{"compound": "FeSi-type RuSi", "space_group": "P213", "system": "O on Si's site", "method": "DD-RSH-CAM", "minimum O–Ru interatomic distance in charge state 0 [Å]": 1.99, "magnitude of the O displacement from its lattice site for defect charge 0 [Å]": 0.50}